First-principles data

With PBEsol, we obtain for LaHf3 (space group No. 187) an electronic DOS in a window of about ±0.2 eV centered on the Fermi energy of 1.055 states/eV per atom, an average vF of 2.671 10⁵ m/s, a direction-averaged Drude plasma frequency of 3.580 eV, an ωp (basal plane) of 3.945 eV, a c-axis unscreened plasma energy of 2.706 eV and a ⟨ρλ⟩ (orientational average) of 15.02 10⁻¹⁶ Ω m².
Calculations on MgSiF6 (space group No. 148) with HSE06 yield an electron band mass of 0.56 m_0.
With PET-MAD-S 1.6 (machine-learned potential), we obtain for Cs2PtF6 (space group No. 225) an E_form of -2.43 eV per atom.
Calculations on ZrSn3O8 (space group Pmmm) with PBEsol yield a V/N of 12.3 Å³/atom.
With r2SCAN, we obtain for GaAl3BAs5 (space group R3m) (+1.5% biaxial strain in the (0001) plane) (remark: without LO-TO splitting) a highest-frequency Γ mode without LO–TO splitting of 629 cm-1.
With rVV10, we obtain for ordered Hf0.5Ti0.5Se2 (space group No. 10) (at 1 GPa) a V/N of 23.5 Å³/atom.
Calculations on Zr4V3CrGe4 (space group C2/m) (at 10 GPa) with r2SCAN yield an electronic DOS in a window of about ±0.4 eV centered on the Fermi energy of 0.439 states/eV per atom.
With r2SCAN, we obtain for TiCo2In (space group No. 225) (remark: doubtful) a V/N of 13.8 Å³/atom.
Calculations on BaScPd2Ga2 (space group No. 164) with SCAN+rVV10 yield an E_form of -0.87 eV per atom.
With PET-OMAD-S (machine-learned potential), we obtain for NaCl-type MgSe (at 4.5 GPa) an average lattice thermal conductivity at room temperature of 16.04 W m-1 K-1 and an isotopically pure lattice thermal conductivity κ_pure at room temperature, averaged over x, y and z of 16.84 W m-1 K-1.
With HSE06, we obtain for AgGaSeTe (space group No. 24) a V/N of 28.0 Å³/atom.
Calculations on CuHf2As3 (space group No. 115) with PET-OMat-S (machine-learned potential) yield a lowest Γ-point phonon frequency excluding acoustic modes (imaginary reported as negative) of 51.42 cm-1.
With MACE-MPA-0 (machine-learned potential), we obtain for CaBi2TiO6 (space group No. 146) an E_form of -2.31 eV per atom.
Calculations on MgAg2SnS4 (space group No. 111) with MVS yield an electron band mass of 0.26 m_0.
Calculations on VCo (space group No. 221) (on the lattice of VRu) with PBEsol yield a magnetization M of 0.97 Bohr magnetons per atom.
With r2SCAN, we obtain for Cr3Co4Zn (space group No. 166) a computed band gap Eg of 0.00 eV.